Simulation summary

## YAg8Al4 in I4/mmm
DFT-r2SCAN results
ε″ (interband, 0.5 eV): 93
ε″ (interband, 0.75 eV): 48
ε″ (interband, 1 eV): 37
ε″ (interband, 1.25 eV): 37
ε″ (interband, 1.5 eV): 26
ε″ (interband, 2 eV): 13